Computed values

| Formula | Space group | Theory | Modulus of rigidity (G) [GPa] | Young's modulus [GPa] |
|---|---|---|---|---|
| GaAlN2 | P3m1 | r²SCAN+rVV10 | 122 | 306 |
| NaNi4Cd8 intermetallic | No. 139 | r2SCAN | 34 | 90 |
| titanium selenide Ti2Se | No. 194 | r2SCAN | 66 | 167 |
| Ta2Cu | I4/mcm | r²SCAN+rVV10 | 103 | 267 |
| Pu6In2C | Fm-3m | r2SCAN | 38 | 95 |
| MoZnAl2 intermetallic | No. 119 | r2SCAN | 112 | 269 |
| lanthanum oxide La2O | No. 123 | r2SCAN | 29 | 77 |
| MgB2O4 | No. 60 | r2SCAN | 25 | 67 |
| cobalt nickel silicide Co7NiSi16 | No. 225 | r2SCAN | 81 | 214 |
| cadmium zinc selenide CdZn7Se8 | No. 216 | r2SCAN | 27 | 71 |
| Y3Rh2Cd3 intermetallic | No. 189 | r2SCAN | 29 | 78 |
| Ti4GaC3 | P63/mmc | r2SCAN | 149 | 353 |